Calculated properties

At the DFT (r2SCAN) level, v_Pt^{0} (8-fold site) in rhombohedral GaPt3Sc4 (R-3m, rhombohedral) (32-atom cell) shows a mean outward displacement of first-shell atoms from the defect site of -0.025 angstrom and a maximum host-atom displacement Δr_max of 0.104 angstrom.
At the hybrid DFT (HSE06) level, the (100) face of tetragonal CaGa3Mg (I-4m2, tetragonal) (6.3 Å film) (remark: doubtful: the cells may differ in a second way, such as a distortion that only some of them made, so their differences needn't come from the stated change) shows an electron work function of 3.91 eV.
At the DFT (LDA) level, monoclinic C7HfNb2Ta4 (C2/m, monoclinic) shows a density of states within about 0.4 eV of the Fermi energy of 0.314 states/eV per atom.
At the hybrid DFT (HSE06) level, a thin film exposing the (010) face of I5InTl4 (about 10 Å thick, with Ag for the outermost In) shows a calculated direct gap Eg,dir of 2.594 eV.
According to SevenNet-0 (machine-learned potential), the (11-20) face of rhombohedral CaLaPTe (R3m, rhombohedral) (19.5 Å film) has a γ_surf of 0.80 J m⁻².
At the DFT (LDA) level, v_H^{0} (site 1 of 4) in orthorhombic H8KN3 (C2221, orthorhombic) (48-atom cell) shows a net spin magnetization integrated over the cell of 1 Bohr magnetons and a highest spin moment of any atom of 0.824 Bohr magnetons.
At the hybrid DFT (HSE06) level, O_i^{0} in trigonal Na2O3S (P-3, trigonal) (36-atom cell) shows a calculated maximum bandgap in the neighbourhood of the Fermi energy of 6.620 eV and a calculated ε(lowest unoccupied) − ε(highest occupied) of 6.620 eV.
At the DFT (PBEsol) level, Mo substituting for Zn in wurtzite ZnS (P63mc) (1 in 18) shows a substitution energy E_sub of 3.75 eV.
At the SOGGA11-X level, Ge_Sb (7-fold site) in triclinic BaHSb (P1, triclinic) (1 in 12) shows a net spin magnetization integrated over the cell of 1 Bohr magnetons and a highest spin moment of any atom of 0.254 Bohr magnetons.
According to DFT (r2SCAN), the (001) face of monoclinic O4SeSr (P21/c, monoclinic) (6.9 Å film) has an electron affinity χ of 3.26 eV.
According to hybrid DFT (HSE06), rhombohedral AcBiCd2O6 (R3, rhombohedral) (remark: doubtful) has a calculated maximum bandgap in the neighbourhood of the Fermi energy of 2.317 eV.
According to rVV10, triclinic CaF12Sb2 (P-1, triclinic) has a G_Hill of 8.62 GPa, an E_VRH of 22.25 GPa and a Poisson's ratio (Voigt–Reuss–Hill average) of 0.290.
According to AM05, the (101) surface of Y5NiAu4 (P4/mmm) (3.4 Å film) has an electron work function of 2.57 eV.
At the DFT (r2SCAN) level, Ni substituting for Zn in LaZnC (C2/m) (1 in 8) shows an a of 7.703 angstrom, a b of 4.003 angstrom, a c-axis length of 8.019 angstrom, an avg. dopant–NN distance (3 neighbors) of 2.374 angstrom and a volume change per atom of -1.891 %.
According to PBEsol+DMFT, Mn_Pd (site 2 of 4) in tetragonal Ni2Pd9Te (P4/mmm, tetragonal) (1 in 18) has a largest long-lived d-shell local moment in the paramagnetic state of 4.064 Bohr magnetons and a largest instantaneous d-shell moment m_inst of 4.136 Bohr magnetons.
According to DFT (PBEsol), triclinic IrRh2S8 (P-1, triclinic) has an enthalpy of formation of -0.49 eV/atom.
According to HSEsol, GeS2 (Fdd2) has a calculated maximum bandgap in the neighbourhood of the Fermi energy of 3.506 eV and a calculated ε(lowest unoccupied) − ε(highest occupied) of 3.506 eV. In experiments on GeS2 (phase not stated), the band gap is 3.4 eV.
According to SCAN, B1 SY has a density of states within about 0.4 eV of the Fermi energy of 0.422 states/eV per atom.
According to PBEsol+DMFT, a sheet of Ni2Al2Se5 (P-3m1) (1 layer) (remark: not the ground state) has a calculated energy gap of 0.00 eV.
At the DFT (r2SCAN) level, Hf_Ti (site 1 of 7) in monoclinic C6N2Ti7W (Pm, monoclinic) (1 in 14) shows an a of 5.298 angstrom, a b of 3.059 angstrom, a c-axis length of 10.15 angstrom, an avg. dopant–NN distance (6 neighbors) of 2.224 angstrom and a volume change per atom of 1.565 %.
At the rMS-RPBEl level, Pt_Pd in cubic Cl6Cs2PbPd (Fm-3m, cubic) (1 in 4) (remark: doubtful: it includes the strain energy of another functional's geometry) shows a substitution energy E_sub of 0.94 eV.
At the DFT (r2SCAN) level, H_i^{0} in monoclinic Ag2Al7La2Sr (C2/m, monoclinic) (36-atom cell) shows a density of states within about 0.4 eV of the Fermi energy of 0.385 states/eV per atom.
At the MS-B86bl level, Si_Al in cubic Al2CuRh (Fm-3m, cubic) (1 in 16) shows a density of states within about 0.4 eV of the Fermi energy of 0.357 states/eV per atom.
According to hybrid DFT (HSE06), Bi_Te (site 3 of 5) in monoclinic Ge7S2Te5 (Cm, monoclinic) (1 in 15) has a substitution energy E_sub of 1.09 eV.
At the PET-MAD-S 1.6 (machine-learned potential) level, v_S^{0} (site 2 of 3) in monoclinic Ge8S3Se4Te (Pm, monoclinic) (32-atom cell, from the pure elements) (remark: doubtful: it includes the strain energy of another functional's geometry) shows an E_f of 2.33 eV.
At the PBEsol+DMFT level, Cd substituting for Sn in Mn3Sn (P63/mmc) (1 in 6) shows a largest long-lived d-shell local moment in the paramagnetic state of 2.051 Bohr magnetons and a largest instantaneous d-shell moment m_inst of 2.708 Bohr magnetons.
At the DFT (r2SCAN) level, Ge substituting for S in zinc-blende CdS (F-43m) (1 in 16) (remark: doubtful) shows a highest spin moment of any atom of 0.507 Bohr magnetons.
According to DFT (LDA), a sheet of VTe2 (R3m) (3 layers) has a density of states within about 0.2 eV of the Fermi energy of 0.596 states/eV per atom, a degree of spin polarisation around EF of -10.93 % and a highest spin moment of any atom of 0.819 Bohr magnetons.
According to DFT (r2SCAN), Ti_Ta in tetragonal AuIr2Ta2 (P4/mbm, tetragonal) (12.5% Ti) has an a of 7.571 angstrom, a c-axis length of 2.929 angstrom, an avg. dopant–NN distance (12 neighbors) of 2.877 angstrom and a volume change per atom of -0.648 %.
At the DFT (PBEsol) level, Sc_Mg (site 1 of 2) in trigonal Mg2O4Si (P-3m1, trigonal) (1 in 8) shows a net spin magnetization integrated over the cell of 0.908 Bohr magnetons and a highest spin moment of any atom of 0.546 Bohr magnetons.
According to DFT (r2SCAN), v_Ag^{0} in tetragonal AgCu5Ni (I4mm, tetragonal) (35-atom cell, from the pure elements) has an E_f of 0.42 eV.
At the DFT (r2SCAN) level, Ru2NiAgAl6 (C2) shows a density of states within about 0.4 eV of the Fermi energy of 0.182 states/eV per atom.